Calculated properties

*CHCHCHCHCHCH + *O → *CHCHCHCCHCH + *OH on Rh(100) | harmonic transition-state theory on rev-vdW-DF2 (remark: this method missed its lab check on barriers) | lg(kf/s⁻¹) at 200 °C, site-normalised, unit coverages: -2.7 | lg(kf/s⁻¹) at 300 °C, site-normalised, unit coverages: -0.1 | lg(kf/s⁻¹) at 400 °C, site-normalised, unit coverages: 1.8 | log10 of the site-normalized backward rate constant in s⁻¹ at unit coverages, 300 °C: -0.6
hafnon (HfSiO4), boron–nitrogen complex (B_Si–N_O), charge -1, spin 1/2, about Cs symmetry, nucleus: Hf with 7 O at 2.12 to 2.30 Å and 1 N at 2.18 Å, 2.18 Å from the atom with the most spin | hybrid DFT (HSE06) | Voronoi atomic spin population ρ: 0.004 electrons | atomic s spin population ρs (PAW sphere): -0.001 electrons | d-orbital spin population in the atom's PAW sphere: 0.001 electrons
non-crystalline Zr2Al2O7, reaction Zr-O + HBr → Zr-Br + H-O of one molecule with one Zr-O bond, single representative site, r(Zr–O) = 2.17 Å, 8 O on the attacked Zr, 1 Al + 2 Zr on the leaving O, angles to the bond 97°/112° | r²SCAN+rVV10 (remark: a learned potential made the glass; the molecule splits at another bond first; the attacked bond doesn't fully break) | calculated Γ-point electronic gap of the cell in the reaction's final state: 3.99 eV
near-interface O vacancy in a-SiO2/β-Ga2O3(-201), 5.1 Å into the amorphous SiO2 from interface 1, total charge 0, reaction: Si-Si + a free H atom → Si• + H-Si, or a bridge of H | r²SCAN+rVV10 (remark: one path at one site in one model; the start is hardly a minimum; not checked against measurements) | ΔE‡ (forward): 0.02 eV | ΔE_rxn: -1.26 eV